crystal  system  theory  remark  result
HCl/4H-SiC(11-20) at 7.5 HCl nm⁻², from the clean surface  1.07 nm² cell  r2SCAN+rVV10  -  avg. Bader partial charge prior to modification, surface Si binding 1 added Cl 2.75 e; mean net atomic charge (Bader) after modification, surface Si with 1 added Cl neighbors 2.94 e; ⟨d(Si–C)⟩ of the intact back bonds before modification for surface Si bonded to 1 of the added Cl atoms 1.792 angstrom; mean bond distance from surface Si carrying 1 added Cl to its back-bonded C neighbors, intact bonds, after modification 1.856 angstrom
tungsten (100) surface, bare before adsorption, with 30.0 × 10¹⁴ F atoms/cm² adsorbed  0.80 nm² cell  r2SCAN+rVV10  a rebuilt layer, which a real surface needn't reach; r2SCAN+rVV10's magnetism here may be an artefact  avg. Bader partial charge prior to modification, surface W binding 1 added F 0.06 e; mean net atomic charge (Bader) after modification, surface W with 1 added F neighbors 0.31 e; initial mean bond distance to back-bonded W neighbors, intact bonds, for surface W that takes up 1 added F 2.716 angstrom; final mean length of surviving W–W back bonds at surface W coordinated by 1 added F 2.751 angstrom
initially bare Si0.5Ge0.5(100), with buckled dimers (p(2×2)), after adsorbing 6.5 H per nm²  1.23 nm² cell  r2SCAN+rVV10  one random arrangement of the alloy  avg. Bader partial charge prior to modification, surface Si binding 1 added H 0.03 e; mean net atomic charge (Bader) after modification, surface Si with 1 added H neighbors 0.86 e; mean back-bond length before the modification step for surface silicon that takes up 1 added H (only bonds to germanium and silicon that remain intact) 2.382 angstrom; ⟨d⟩ after modification (intact back bonds to Ge and Si, surface Si with 1 added H) 2.398 angstrom